Computed values

r2SCAN predicts that an O atom (bonded to 2 In and 2 Ga; 3.29 Å from the defect) at an O vacancy (charge 0; the missing O was bonded to 3 In; nearest metals In at 1.7 Å, In at 2.0 Å, In at 2.2 Å, In at 3.2 Å and In at 3.3 Å) in non-crystalline In-Ga oxide of metal composition In:Ga = 2:1 (remark: such values missed their lab check; a learned potential made the glass; the sign means little, as η is near 1) has a ¹⁷O C_Q of -4.03 MHz and a η (EFG) of 0.95.
r2SCAN gives an ordered alloy with As on 1 of 16 Ge sites in germanium (Fd-3m, #227) (neutral Ge15As cell of symmetry F-43m, in tension along [111], other stresses relaxed) a lateral strain ε_lat normal to the plane containing the load axis and [1-10] at 1% longitudinal tensile strain of -0.2 %, a lateral strain ε_lat normal to the plane containing the load axis and [1-10] at 2.5% longitudinal tensile strain of -0.5 %, a lateral strain ε_lat normal to the plane containing the load axis and [1-10] at 5% longitudinal tensile strain of -1.0 %, a lateral strain ε_lat normal to the plane containing the load axis and [1-10] at 7.5% longitudinal tensile strain of -1.2 %, a lateral strain ε_lat normal to the plane containing the load axis and [1-10] at 10% longitudinal tensile strain of -1.5 % and a lateral strain ε_lat normal to the plane containing the load axis and [1-10] at 12.5% longitudinal tensile strain of -1.7 %.
ωB97M-V//ωB97X-D3(BJ) predicts that the metathesis reaction HfCl4 + SiF4 → HfCl3F + SiClF3 in the gas phase (remark: not checked against measurements; part of the path wasn't followed, so the barrier may be higher) has a relative enthalpy ΔH of the singlet TS at 298 K (separated reactants as zero) of 60.4 kJ mol⁻¹.
optB88-vdW//rev-vdW-DF2 predicts that the CH3OH* → CH3O* + H* step on an Ru(10-15) slab with 1.2 chd per nm² already adsorbed (1.69 nm² cell, chd: 1,3-cyclohexadiene) (remark: not checked against measurements) has a reaction energy with each species adsorbed separately of -0.88 eV.